Crystal, Space group, Functional, Result, expt.
trigonal SnZr₃STe₇, P3m1, rVV10, C33 34.70 GPa; C44 7.97 GPa; polycrystalline Poisson's ratio ν (Hill average) 0.293, -
trigonal Hf₃C₂N, P3̄m1, DFT-PBEsol, C33 503.9 GPa; C44 209.0 GPa; polycrystalline Poisson's ratio ν (Hill average) 0.192; longitudinal wave velocity of the polycrystalline aggregate 6.305 km/s; aggregate shear-wave velocity VS 3.895 km/s; Debye characteristic temperature from elastic data 558.8 K, -
tetragonal TiNi₂Si₂, I4/mmm, DFT-HSE06, C33 313.1 GPa; C44 78.50 GPa; polycrystalline Poisson's ratio ν (Hill average) 0.347; longitudinal wave velocity of the polycrystalline aggregate 6.763 km/s; aggregate shear-wave velocity VS 3.272 km/s; Debye characteristic temperature from elastic data 470.1 K, -
TiMo3S2Se6, P3m1, rVV10, C33 54.61 GPa; C44 10.40 GPa; polycrystalline Poisson's ratio ν (Hill average) 0.272, -
tetragonal Hf₄ZrN₄, I4/m, DFT-PBEsol, C33 434.1 GPa; C44 110.6 GPa; polycrystalline Poisson's ratio ν (Hill average) 0.271; longitudinal wave velocity of the polycrystalline aggregate 5.753 km/s; aggregate shear-wave velocity VS 3.226 km/s; Debye characteristic temperature from elastic data 457.5 K, -
tetragonal LiFeBr₄, I4̄, DFT-PBEsol, C33 11.49 GPa; C44 5.02 GPa; largest atomic spin magnetic moment 3.662 Bohr magnetons; polycrystalline Poisson's ratio ν (Hill average) 0.263; longitudinal wave velocity of the polycrystalline aggregate 1.696 km/s; aggregate shear-wave velocity VS 0.961 km/s, -
rhombohedral NaLa₂NbO₆, R3, DFT-PBEsol, C33 73.80 GPa; C44 43.58 GPa; polycrystalline Poisson's ratio ν (Hill average) 0.232; longitudinal wave velocity of the polycrystalline aggregate 4.717 km/s; aggregate shear-wave velocity VS 2.786 km/s; Debye characteristic temperature from elastic data 381.0 K, -
hexagonal ZnTi₅, P6̄m2, DFT-PBEsol, C33 203.1 GPa; C44 10.83 GPa; isotropically averaged Drude plasma energy 3.352 eV; Drude plasma frequency for light polarized in the basal plane 3.730 eV; ωp ∥ c 2.425 eV; mean ρ0 × λ over crystal directions 14.34 10⁻¹⁶ Ω m², -
V6CoSe2, P-62m, DFT-PBEsol, C33 262.9 GPa; C44 60.95 GPa; polycrystalline Poisson's ratio ν (Hill average) 0.343; longitudinal wave velocity of the polycrystalline aggregate 6.229 km/s; aggregate shear-wave velocity VS 3.043 km/s; Debye characteristic temperature from elastic data 430.8 K, -
Ir2B3, P63/mmc, DFT-r2SCAN, C33 817.7 GPa; C44 123.9 GPa; polycrystalline Poisson's ratio ν (Hill average) 0.326; longitudinal wave velocity of the polycrystalline aggregate 5.837 km/s; aggregate shear-wave velocity VS 2.969 km/s; Debye characteristic temperature from elastic data 456.5 K, -
rhombohedral RbB₂NbO₆, R3̄, DFT-PBEsol, C33 31.48 GPa; C44 12.53 GPa; polycrystalline Poisson's ratio ν (Hill average) 0.238; longitudinal wave velocity of the polycrystalline aggregate 4.968 km/s; aggregate shear-wave velocity VS 2.913 km/s; Debye characteristic temperature from elastic data 407.0 K, -
hexagonal Ti₃GaC₂, P6₃/mmc, DFT-HSE06, C33 330.6 GPa; C44 135.9 GPa; polycrystalline Poisson's ratio ν (Hill average) 0.178; longitudinal wave velocity of the polycrystalline aggregate 8.373 km/s; aggregate shear-wave velocity VS 5.242 km/s; Debye characteristic temperature from elastic data 743.6 K, -
PdNi2Ge4, R-3m, DFT-PBEsol, C33 263.8 GPa; C44 63.60 GPa; polycrystalline Poisson's ratio ν (Hill average) 0.331; longitudinal wave velocity of the polycrystalline aggregate 5.069 km/s; aggregate shear-wave velocity VS 2.550 km/s; Debye characteristic temperature from elastic data 344.9 K, -
rhombohedral LiAg₂BiCl₆, R3, DFT-PBEsol, C33 38.99 GPa; C44 7.37 GPa; polycrystalline Poisson's ratio ν (Hill average) 0.400; longitudinal wave velocity of the polycrystalline aggregate 3.070 km/s; aggregate shear-wave velocity VS 1.253 km/s; Debye characteristic temperature from elastic data 147.3 K, -
rhombohedral BaCaAuGa, R3m, DFT-PBEsol, C33 15.99 GPa; C44 7.56 GPa; isotropically averaged Drude plasma energy 3.050 eV; Drude plasma frequency for light polarized in the basal plane 3.243 eV; ωp ∥ c 2.623 eV; mean ρ0 × λ over crystal directions 25.20 10⁻¹⁶ Ω m², -
tetragonal Ti₄Ag, I4/mmm, DFT-PBEsol, C33 158.9 GPa; C44 70.55 GPa; isotropically averaged Drude plasma energy 3.430 eV; Drude plasma frequency for light polarized in the basal plane 3.510 eV; ωp ∥ c 3.264 eV; mean ρ0 × λ over crystal directions 11.18 10⁻¹⁶ Ω m², -
Pb2BO3Br, P321, DFT-PBEsol, C33 37.22 GPa; C44 13.21 GPa; polycrystalline Poisson's ratio ν (Hill average) 0.300; longitudinal wave velocity of the polycrystalline aggregate 2.865 km/s; aggregate shear-wave velocity VS 1.532 km/s; Debye characteristic temperature from elastic data 186.8 K, -
WTi2ZrC4, R3m, DFT-PBEsol, C33 516.1 GPa; C44 216.6 GPa; polycrystalline Poisson's ratio ν (Hill average) 0.215; longitudinal wave velocity of the polycrystalline aggregate 8.237 km/s; aggregate shear-wave velocity VS 4.965 km/s; Debye characteristic temperature from elastic data 743.4 K, -
rhombohedral Ti₂V₃Mn, R3̄m, DFT-PBEsol, C33 262.5 GPa; C44 50.10 GPa; polycrystalline Poisson's ratio ν (Hill average) 0.373; longitudinal wave velocity of the polycrystalline aggregate 6.385 km/s; aggregate shear-wave velocity VS 2.877 km/s; Debye characteristic temperature from elastic data 402.6 K, -
trigonal Ba₂SrTiSn₂O₉, P3̄m1, DFT-HSE06, C33 311.9 GPa; C44 104.0 GPa; highest Γ-point phonon frequency of the simulation cell 794.4 cm-1; polycrystalline Poisson's ratio ν (Hill average) 0.243; longitudinal wave velocity of the polycrystalline aggregate 6.872 km/s; aggregate shear-wave velocity VS 4.006 km/s, -
tetragonal Mg₄RhCu, I422, DFT-HSE06, C33 119.4 GPa; C44 37.11 GPa; polycrystalline Poisson's ratio ν (Hill average) 0.258; longitudinal wave velocity of the polycrystalline aggregate 5.276 km/s; aggregate shear-wave velocity VS 3.012 km/s; Debye characteristic temperature from elastic data 379.1 K, -
Zr3Au3Cu2, P-62m, DFT-r2SCAN, C33 164.1 GPa; C44 56.34 GPa; polycrystalline Poisson's ratio ν (Hill average) 0.349; longitudinal wave velocity of the polycrystalline aggregate 4.233 km/s; aggregate shear-wave velocity VS 2.037 km/s; Debye characteristic temperature from elastic data 260.2 K, -
tetragonal CaMg₂Ni₂, I4/mmm, DFT-PBEsol, C33 103.2 GPa; C44 26.07 GPa; isotropically averaged Drude plasma energy 4.615 eV; Drude plasma frequency for light polarized in the basal plane 4.107 eV; ωp ∥ c 5.491 eV; mean ρ0 × λ over crystal directions 13.10 10⁻¹⁶ Ω m², -
rhombohedral Bi₂Se₃, R3̄c, DFT-PBEsol, C33 56.87 GPa; C44 12.65 GPa; polycrystalline Poisson's ratio ν (Hill average) 0.409; longitudinal wave velocity of the polycrystalline aggregate 2.947 km/s; aggregate shear-wave velocity VS 1.158 km/s; Debye characteristic temperature from elastic data 124.7 K, Bi2Se3 (R-3m): Debye temperature 180 K